Computed values

When the Ti2AlC(0001)/ZnV2O6(10-1) interface is calculated with r2SCAN+rVV10, the shortest nearest-neighbour distance across the interface is 2.02 Å and the interface dipole potential step ΔV is -0.541 eV.
We ran r2SCAN+rVV10 with HSE06 band edges on LaOCl on GeSe (remark: this method failed a lab check: barrier for holes) and found that its ΔEv (GeSe relative to LaOCl) is 3.09 eV.